* alpha-alumina, complex formed by a missing O atom and La at the Al position, net spin 0 μB at charge +2 and 1 μB at charge +1, in a metastable form at charge +1: HISS (remark: such values missed their lab check) relaxation energy (charge +2, from the geometry of charge +1) 1.55 eV, Huang Rhys factor (charge +2, from the geometry of charge +1) 26, effective phonon energy (charge +2, along the +2/+1 configuration coordinate) 52 meV, relaxation energy (charge +1, from the geometry of charge +2) 1.51 eV, Huang Rhys factor (charge +1, from the geometry of charge +2) 25, effective phonon energy (charge +1, along the +2/+1 configuration coordinate) 52 meV
* silicon, Ag on a lattice site: r2SCAN with HSE06 band edges (remark: unreliable, as a larger cell changes the relaxation energy greatly) relaxation energy (electron capture at charge +1) 0.12 eV
* monoclinic hafnium oxide [#14], complex formed by a missing O atom and a missing O atom, on the O site with 4 Hf neighbours at a mean 2.20 Å and the O site with 4 Hf neighbours at a mean 2.20 Å, net spin 0 μB at charge 0 and 1 μB at charge -1, in a metastable form at charge 0: HISS (remark: such values missed their lab check) relaxation energy (charge 0, from the geometry of charge -1) 0.76 eV, Huang Rhys factor (charge 0, from the geometry of charge -1) 22, effective phonon energy (charge 0, along the 0/-1 configuration coordinate) 25 meV, relaxation energy (charge -1, from the geometry of charge 0) 0.73 eV, Huang Rhys factor (charge -1, from the geometry of charge 0) 21, effective phonon energy (charge -1, along the 0/-1 configuration coordinate) 25 meV
* α-quartz silica [#154], complex formed by Zr at the Si position and S at the O position, net spin 0 μB at charge 0 and 1 μB at charge -1: DD-r2SCAN (remark: such values missed their lab check) relaxation energy (charge 0, from the geometry of charge -1) 1.32 eV, Huang Rhys factor (charge 0, from the geometry of charge -1) 51, effective phonon energy (charge 0, along the 0/-1 configuration coordinate) 20 meV, relaxation energy (charge -1, from the geometry of charge 0) 1.23 eV, Huang Rhys factor (charge -1, from the geometry of charge 0) 43, effective phonon energy (charge -1, along the 0/-1 configuration coordinate) 22 meV
* 4H-silicon carbide [#186], complex formed by a missing C atom and S at the C position, on the hexagonal site of C and the quasi-cubic site of C, net spin 0 μB at charge +2 and 1 μB at charge +1: DFT-r2SCAN (remark: such values missed their lab check) relaxation energy (charge +2, from the geometry of charge +1) 0.61 eV, Huang Rhys factor (charge +2, from the geometry of charge +1) 20, effective phonon energy (charge +2, along the +2/+1 configuration coordinate) 27 meV, relaxation energy (charge +1, from the geometry of charge +2) 0.71 eV, Huang Rhys factor (charge +1, from the geometry of charge +2) 20, effective phonon energy (charge +1, along the +2/+1 configuration coordinate) 32 meV
* aluminum nitride, Al-on-N antisite defect, net spin 1 μB at charge -1 and 0 μB at charge -2: DFT-HSE06 (remark: such values missed their lab check) relaxation energy (charge -1, from the geometry of charge -2) 0.67 eV, Huang Rhys factor (charge -1, from the geometry of charge -2) 13, effective phonon energy (charge -1, along the -1/-2 configuration coordinate) 43 meV, relaxation energy (charge -2, from the geometry of charge -1) 0.66 eV, Huang Rhys factor (charge -2, from the geometry of charge -1) 12, effective phonon energy (charge -2, along the -1/-2 configuration coordinate) 43 meV